We ran WC on GeI2 [P-3m1] and found that its computed direct band gap is 1.892 eV.

When KIBr2 [R-3m] is calculated with HISS, the computed direct band gap is 3.614 eV.

We ran DFT-LDA on Li2BaCaP2 [P-3m1] and found that its computed direct band gap is 0.883 eV.

We ran WC on SrMgZn2F8 [Cmmm] and found that its computed direct band gap is 5.045 eV.

We ran optPBE-vdW on the (1 1 0) facet of Sr2MgBi2 [Cmc2_1] (4.7 Å film) and found that its computed direct band gap is 0.905 eV.

We ran HSE06 hybrid DFT on the (0 0 1) facet of NaHF2 [Pnnm] (5.2 Å film) and found that its computed direct band gap is 8.349 eV.

When the (100) surface of RbNa2TaSe4 [I-42m] (15.1 Å film) is calculated with HSE06 hybrid DFT, the computed direct band gap is 2.816 eV.

When the (1 0 0) facet of ScSeS [P-1] (11.2 Å film) is calculated with HSE06 hybrid DFT, the computed direct band gap is 1.585 eV.

When the (11-20) facet of RbHS [R3m] (12.9 Å film) is calculated with r2SCAN meta-GGA, the computed direct band gap is 3.525 eV.

We ran HSE06 hybrid DFT on the (11-20) facet of GaAlBi2 [R3m] (9.0 Å film) and found that its computed direct band gap is 0.906 eV.

When the (11-20) surface of Sr2Zn2GeSn [P-6m2] (4.5 Å film) is calculated with HSE06 hybrid DFT, the computed direct band gap is 0.722 eV.

We ran HSE06+D3 on an isolated sheet of Sn3S3Se2Te [Cm] (2 layers) and found that its computed direct band gap is 0.450 eV.

When the (001) surface of BiAlO3 [Pcca] (14.7 Å film) is calculated with HISS+SOC, the computed direct band gap is 3.277 eV.

When the (1 0 1) facet of TlAlPo2 [I4/mcm] (10.7 Å film) is calculated with DFT-LDA, the computed direct band gap is 0.735 eV.

We ran HISS on the (0 0 1) facet of Pb3S2Se [Immm] (12.7 Å film) and found that its computed direct band gap is 1.841 eV.

We ran PBEsol+D3(BJ) on the (110) surface of KO [Cmce] (9.6 Å film) and found that its computed direct band gap is 1.319 eV.

When the (0 1 0) facet of Ge3O4 [Pbam] (8.4 Å film) is calculated with HSE06 hybrid DFT, the computed direct band gap is 2.820 eV.

We ran HSE06 hybrid DFT on the (11-20) facet of CsRbCd2P2 [P-3m1] (4.4 Å film) and found that its computed direct band gap is 1.507 eV.

We ran HSE12s on the (1 1 0) facet of AgHS [Ama2] (8.6 Å film) and found that its computed direct band gap is 3.026 eV.

We ran HISS on the (0 1 0) facet of InGa4As4Sb [Cm] (4.1 Å film) and found that its computed direct band gap is 2.459 eV.

We ran HSE06 hybrid DFT on the (11-20) facet of RaGaAs [P3m1] (10.9 Å film) and found that its computed direct band gap is 0.787 eV.

We ran r2SCAN+rVV10 on the (1 0 0) facet of Sr2Ca2SbBiO [I4mm] (9.5 Å film) and found that its computed direct band gap is 0.176 eV.

We ran HSE06 hybrid DFT on the (1 0 0) facet of ScCuOS [P4/nmm] (10.8 Å film) (remark: doubtful: the cells may differ in a second way, such as a distortion that only some of them made, so their differences needn't come from the stated change) and found that its computed direct band gap is 2.688 eV.

We ran HSE06 hybrid DFT on the (0 1 0) facet of K2CdSbH [P2_1/m] (9.6 Å film) and found that its computed direct band gap is 1.969 eV.

When the (0 0 1) facet of α-GaBr2 [Pnna] (5.0 Å film) is calculated with HSE06 hybrid DFT, the computed direct band gap is 4.430 eV.

When Ba2SiO4 [P2_1/m] is calculated with DFT (PBEsol), the computed direct band gap is 4.660 eV.

Experimentally, bulk VMoO5 (P4/n) has an optical gap of 0.9 eV (direct allowed plot, lower of two edges, photoacoustic spectroscopy). When the (0 1 0) facet of VMoO5 [Cm] (7.4 Å film) is calculated with HSE06 hybrid DFT, the computed direct band gap is 0.541 eV.

When the (1 0 0) facet of Cd2HgTe3 [Pmn2_1] (9.2 Å film) is calculated with sX-LDA, the computed direct band gap is 1.573 eV.

When the (0 1 0) facet of Li2TlCl3 [Immm] (12.8 Å film) is calculated with HSE06 hybrid DFT, the computed direct band gap is 4.592 eV.

When the (1 1 0) facet of RbKAuAs [Ama2] (9.7 Å film) is calculated with vdW-DF3-opt1 (remark: doubtful: the gap is so narrow that the bands may be crossed or inverted), the computed direct band gap is 0.156 eV.

When the (0 1 0) facet of Mg2CdO3 [Cc] (10.1 Å film) is calculated with HSE06 hybrid DFT, the computed direct band gap is 3.353 eV.

When SrBe2N2 [I4/mcm] is calculated with HSE06 hybrid DFT, the computed direct band gap is 3.187 eV.